CoFeZr4 (space group I422) / DFT (r2SCAN) / bulk elastic modulus: 110 GPa
AgAu3Ca2Ga4 (space group P-4m2) / DFT (r2SCAN) / bulk elastic modulus: 82 GPa
Se3Th (space group P2_1/m) / r²SCAN+rVV10 / bulk elastic modulus: 32 GPa
FePt5 (space group Cmmm) / DFT (r2SCAN) / bulk elastic modulus: 253 GPa
Cr3NiP4 (space group Pm) / DFT (r2SCAN) / bulk elastic modulus: 111 GPa
AlPSSe3 (space group P1) / r²SCAN+rVV10 / bulk elastic modulus: 27 GPa
CoF5Sr (space group C2/c) / r²SCAN+U / bulk elastic modulus: 64 GPa
CoIr2Al3 (space group P4/mmm) / DFT (r2SCAN) / bulk elastic modulus: 228 GPa